{"formula": "TlP2ON3", "sg": "Ima2", "xc": "r2SCAN meta-GGA", "density [g/cm³]": 5.75, "energy above competing phases [meV/atom]": 2, "cohesive energy [eV/atom]": 4.54}